A neutral Al vacancy (site 2 of 2) in In2GaAlSb4 (space group Pm) (32-atom cell, from the pure elements) was studied in r2SCAN (remark: doubtful), where its ΔE_f equals 2.60 eV.

A neutral fluorine vacancy (site 3 of 4) in F13KSb4 (space group #82) (36-atom supercell, elemental reference states) was studied in r²SCAN+D3(BJ)-ATM (remark: doubtful: it includes the strain energy of another functional's geometry), where its ΔE_f equals 4.81 eV.

Within HSE06, a neutral Ga-on-In antisite (site 2 of 2) in InGaSb2 (space group R3m) (32-atom cell, from the pure elements) (remark: doubtful: it includes the strain energy of another functional's geometry) is found to have a ΔE_f of -0.07 eV.

Neutral antisite scandium on the palladium sublattice (next to 3 In and 6 Sc) in In4Pd2Sc3 (space group #174) (27-atom supercell, elemental reference states) was studied in MACE-MPA-0 (machine-learned potential), where its ΔE_f equals 2.52 eV.

Within r2SCAN, neutral antisite zirconium on the vanadium sublattice (next to 8 Si, 2 Ti and 2 V) in Si6Ti3V2Zr (space group #6) (24-atom supercell, elemental reference states) is found to have a ΔE_f of 0.36 eV.

Neutral antisite platinum on the zinc sublattice in Pd3Pt3Zn (space group #176) (28-atom supercell, elemental reference states) was studied in MACE-MPA-0 (machine-learned potential), where its ΔE_f equals 1.27 eV.

Neutral antisite zinc on the silicon sublattice (site 2 of 3) in Ru6Si5Zn (space group #12) (24-atom supercell, elemental reference states) was studied in BEEF-vdW (remark: doubtful: it includes the strain energy of another functional's geometry), where its ΔE_f equals 1.25 eV.

Within HSE06, neutral antisite titanium on the zirconium sublattice in O6Sr2TiZr (space group #12) (40-atom supercell, elemental reference states) (remark: doubtful: it includes the strain energy of another functional's geometry) is found to have a ΔE_f of 0.93 eV.

Within PBEsol, neutral antisite zinc on the palladium sublattice in Mg3Pd2PtZn3 (space group #189) (27-atom supercell, elemental reference states) is found to have a ΔE_f of 1.15 eV.

Within PBEsol, the neutral nitrogen interstitial in CuIn2Pd5 (space group #55) (32-atom supercell, elemental reference states) is found to have a ΔE_f of 1.93 eV.

Within r²SCAN+D3(BJ)-ATM, a neutral selenium vacancy (site 3 of 6) in Ga8SSe6Te (space group #156) (48-atom supercell, elemental reference states) (remark: doubtful: it includes the strain energy of another functional's geometry) is found to have a ΔE_f of 3.31 eV.

Within HSE06+D3(BJ), a neutral tungsten vacancy (next to 6 Se) in SSe7Ta2W2 (space group #156) (48-atom supercell, elemental reference states) (remark: doubtful: it includes the strain energy of another functional's geometry) is found to have a ΔE_f of 5.72 eV.

Within r²SCAN+D3(BJ)-ATM, a neutral Cu-on-In antisite in CuIn4AlO8 (space group F-43m) (28-atom cell, from the pure elements) is found to have a ΔE_f of 1.73 eV.

Within vdW-DF3-opt2, a neutral B interstitial in Y3PdIn2Al3 (space group P31m) (27-atom cell, from the pure elements) (remark: doubtful: it includes the strain energy of another functional's geometry) is found to have a ΔE_f of 1.30 eV.

Within r2SCAN, a neutral Pt vacancy in SrYPt2Ga2 (space group C2/m) (24-atom cell, from the pure elements) is found to have a ΔE_f of 2.71 eV.

A neutral carbon vacancy (site 2 of 3) in C5Hf6O (space group #12) (36-atom supercell, elemental reference states) was studied in HSE06 (remark: doubtful: it includes the strain energy of another functional's geometry), where its ΔE_f equals 2.09 eV.

Neutral antisite gallium on the tellurium sublattice in a sheet of ordered GaTe0.5Se0.5 (32-atom supercell, elemental reference states) was studied in r2SCAN, where its ΔE_f equals 2.45 eV.

Within r2SCAN, a neutral sulfur vacancy in a sheet of SSeTa (36-atom supercell, elemental reference states) (remark: doubtful) is found to have a ΔE_f of 1.99 eV.

A neutral germanium vacancy (site 3 of 7) in Ge11Si (space group #146) (silicon-rich, 48 atoms/cell) was studied in SevenNet-0 (machine-learned potential), where its ΔE_f equals 1.35 eV.

The neutral oxygen interstitial in Pt12SnY3 (space group #123) (32-atom supercell, elemental reference states) was studied in SOGGA11 (remark: doubtful: it includes the strain energy of another functional's geometry), where its ΔE_f equals 1.27 eV.

A neutral sulfur vacancy in La3SSb2 (space group #164) (24-atom supercell, elemental reference states) was studied in SCAN (remark: doubtful: it includes the strain energy of another functional's geometry), where its ΔE_f equals 5.28 eV.

Within optB86b-vdW, a neutral iridium vacancy in IrMg4Rh3 (space group #166) (32-atom supercell, elemental reference states) (remark: doubtful: it includes the strain energy of another functional's geometry) is found to have a ΔE_f of 0.81 eV.

Within OFR2, the neutral boron interstitial in PtSi2Ti2 (space group #127) (30-atom supercell, elemental reference states) (remark: doubtful: it includes the strain energy of another functional's geometry) is found to have a ΔE_f of 0.83 eV.

A neutral palladium vacancy (5-fold site) in As4AuLa2Pd3 (space group #115) (30-atom supercell, elemental reference states) was studied in r2SCAN, where its ΔE_f equals 1.27 eV.

A neutral titanium vacancy in NTi2 (space group #164) (nitrogen-rich, 27 atoms/cell) was studied in MACE-MPA-0 (machine-learned potential), where its ΔE_f equals 1.64 eV.

Within OFR2, a neutral Sn-on-Hg antisite in Cu2HgSnSe3Te (space group Cm) (32-atom cell, from the pure elements) (remark: doubtful: it includes the strain energy of another functional's geometry) is found to have a ΔE_f of 0.52 eV.

A neutral niobium vacancy in Hf5N6Nb (space group #187) (48-atom supercell, elemental reference states) was studied in PET-OMAD-S (machine-learned potential), where its ΔE_f equals 3.04 eV.

Within MS1, neutral antisite titanium on the copper sublattice (9-fold site) in Cu4MgTi (space group #123) (24-atom supercell, elemental reference states) (remark: doubtful: it includes the strain energy of another functional's geometry) is found to have a ΔE_f of 0.82 eV.

Within PBEsol, a neutral O interstitial in KInW2O8 (space group P-3m1) (36-atom cell, from the pure elements) is found to have a ΔE_f of 0.84 eV.

Within HSE06, a neutral Li vacancy in LiTiIrSi (space group F-43m) (64-atom cell, from the pure elements) (remark: doubtful: it includes the strain energy of another functional's geometry) is found to have a ΔE_f of 1.35 eV.

Neutral antisite zinc on the cadmium sublattice (site 1 of 2) in Cd2MgO7Zn4 (space group #8) (42-atom supercell, elemental reference states) was studied in MACE-MPA-0 (machine-learned potential), where its ΔE_f equals -0.69 eV.

Neutral antisite antimony on the indium sublattice (site 4 of 4) in As6Ga3In4Sb (space group #160) (42-atom supercell, elemental reference states) was studied in r²SCAN+D4 (remark: doubtful: it includes the strain energy of another functional's geometry), where its ΔE_f equals 2.16 eV.